Computed values

| formula | symmetry | system | method | remark | static relative permittivity |
|---|---|---|---|---|---|
| MgInGaHfO6 | #146 | - | r2SCAN+D3(BJ) | - | 14.0 |
| MgCu2SiSe4 | #31 | -2.4% uniaxial deformation along [010] | DFT-r2SCAN | - | 9.0 |
| ordered In0.4Al0.6As | #44 | - | DFT-PBEsol | doubtful | 13.6 |
| Cs2SrZn2Se2S2 | #12 | - | DFT-r2SCAN | - | 9.3 |
| HfSn2GeO8 | #71 | - | DFT-PBEsol | - | 20.2 |
| ordered In0.8Ga0.2P | #82 | - | DFT-PBEsol | doubtful | 14.1 |
| chalcopyrite BeGeN2 | - | - | DFT-PBEsol | - | 9.5 |
| AcKSe2 | #166 | (0001) biaxial strain, ε = -1% | DFT-PBEsol | - | 11.7 |